W4Ge3Si5 (space group Cm) | DFT (PBE) | E_f -0.16 eV atom⁻¹
ZrS2 (space group Fm-3m) | r2SCAN meta-GGA | E_f -1.51 eV atom⁻¹ [observed: ZrS2 (P-3m1): formation enthalpy = -135.3 kcal/mol (298 K)]
V2SnGeH2 (space group Pmm2) | r2SCAN meta-GGA (remark: doubtful: it includes the strain energy of another functional's geometry) | E_f -0.03 eV atom⁻¹
Sr3Zr2PbO9 (space group P4/mmm) | DFT (PBE) | E_f -2.72 eV atom⁻¹
BaPdAgIn2 (space group I4mm) | LAK (remark: doubtful: it includes the strain energy of another functional's geometry) | E_f -0.37 eV atom⁻¹
TeSe (space group F-43m) | DFT (PBEsol) | E_f 0.49 eV atom⁻¹
CePb2TaO6 (space group R3) | DFT (PBE) | E_f -2.28 eV atom⁻¹
W2SSe2Te (space group P3m1), P3m1 order with 17% unlike pairs | SevenNet-l3i5+D3(BJ) (machine-learned potential) | E_f -0.51 eV atom⁻¹
W3Mo5N8 (space group Pm) | r2SCAN meta-GGA | E_f -0.41 eV atom⁻¹
InAl5P6 (space group P3m1) | PET-OMAD-S+D3(BJ) (machine-learned potential) | E_f -0.44 eV atom⁻¹
InGaAl2O6 (space group Cm) | PBE+D3(BJ) | E_f -2.26 eV atom⁻¹
VMoCSi (space group P3m1) | MACE-MPA-0 (machine-learned potential) | E_f -0.21 eV atom⁻¹
PbZrS3 (space group R3m) | rev-vdW-DF2 | E_f -1.18 eV atom⁻¹
Na4CoSn2 (space group C2/m) | DFT (PBE) | E_f 0.09 eV atom⁻¹
In5P3Bi2 (space group I-4m2) | optB88-vdW (remark: doubtful: it includes the strain energy of another functional's geometry) | E_f -0.04 eV atom⁻¹
In3Sn2 (space group C2/m) | MACE-MPA-0 (machine-learned potential) (remark: doubtful: it relaxed to a cell whose proportions differ from the given one's by over 8%) | E_f 0.01 eV atom⁻¹
NaInBr4 (space group P3m1) | PBE+D3(BJ) | E_f -1.00 eV atom⁻¹
IrPtCoAl3 (space group P4mm) | DFT (PBE) | E_f -0.81 eV atom⁻¹
HfTiN2 (space group P4/mmm) | r2SCAN meta-GGA | E_f -1.96 eV atom⁻¹
ZrSi5C4Ge2 (space group Pmm2) | PET-OMat-S (machine-learned potential) | E_f 0.14 eV atom⁻¹
Ba2ZrHfO6 (space group P4/mmm) | DFT (PBE) | E_f -3.30 eV atom⁻¹
As3AlB2N6 (space group Amm2) | SevenNet-0 (machine-learned potential) (remark: doubtful: it includes the strain energy of another functional's geometry) | E_f 0.17 eV atom⁻¹
MnZnTe2 (space group P-4m2) | DFT-LDA (remark: not the ground state) | E_f 0.02 eV atom⁻¹
ZrTi6N7 (space group R-3m) | DFT (PBE) | E_f -1.72 eV atom⁻¹
YLaAl2O6 (space group P-3m1) | SevenNet-l3i5 (machine-learned potential) | E_f -3.15 eV atom⁻¹
CdCrSSe (space group R3m) | PW91 (remark: doubtful: it includes the strain energy of another functional's geometry) | E_f -0.37 eV atom⁻¹
RuCo (space group Cmmm) | r2SCAN meta-GGA (remark: doubtful: it includes the strain energy of another functional's geometry) | E_f 0.28 eV atom⁻¹
Y2O2Te (space group I4/mmm) | DFT (PBE) | E_f -2.98 eV atom⁻¹
CoRuNi2Si4 (space group Pm) | MACE-MPA-0 (machine-learned potential) | E_f -0.52 eV atom⁻¹
Ag2GaAlO4 (space group Pc) | r2SCAN meta-GGA (remark: doubtful: it includes the strain energy of another functional's geometry) | E_f -1.74 eV atom⁻¹
ScAlO3 (space group R3) | DFT (PBEsol) | E_f -3.30 eV atom⁻¹
Cd3Zn4S4Se3 (space group R3m) | DFT (PBEsol) | E_f -0.65 eV atom⁻¹